Calculated properties

transition-state theory on HSE06-D3(BJ)//r²SCAN+rVV10 run on hydroxylated monoclinic ZrO2(-111) facet bearing 4.5 bridging OH groups per square nanometer, H2O adsorbed on a full inhibitor layer of aniline (bound by aniline + OH* → C6H6N* + H2O; 2.3 per nm²), 1.33 nm² periodic slab, gas held at 10 Pa (remark: r2SCAN+rVV10 missed its lab check on layers' densities and losses) finished: log10 of the equilibrium fractional coverage by the intact molecule at 250 °C, ignoring reactions = -4.1
transition-state theory on HSE06-D3(BJ)//r²SCAN+rVV10 run on a-HfO2 (6.7 OH nm⁻²) with coadsorbed MoF5* + F* from MoF6 (one surface O abstracted by Mo in the relaxed structure), reaction MoOF5* + H2 → MoHOF4* + HF, 1.19 nm² periodic slab, gas held at 10 Pa (remark: not checked against measurements; a higher saddle may lie on the way; an unconfirmed saddle; one patch of a glass that a learned potential made; the precursor's own reaction is doubtful; with estimated vibrations) finished: Arrhenius parameter Ea for the rate constant from the adsorbed state at 250 °C = 1.51 eV, decadic logarithm of the rate coefficient in s⁻¹ for reaction out of the adsorbed state at 250 °C = -2.6, log kb (base 10, backward reaction, s⁻¹) at 250 °C = 7.7, log10 of the reaction probability per surface collision at 250 °C = -15.8